Al2Cu2Pt (P3m1, No. 156) by r2SCAN meta-GGA => lattice constant a 4.066 Å, lattice constant c 5.120 Å, density 8.521 g/cm³, mean distance to the nearest neighbour 2.468 Å